[r2SCAN+rVV10 with HSE06 band edges] BiOCl on PdS2 (remark: this method failed a lab check: barrier for holes): valence band discontinuity ΔE_v (positive if higher in PdS2) = 2.00 eV